Simulation summary

According to DFT-r2SCAN, tetragonal Sr<sub>4</sub>CaFe<sub>5</sub>O<sub>15</sub> (P4/m, #83) has a bulk modulus K of 159 GPa.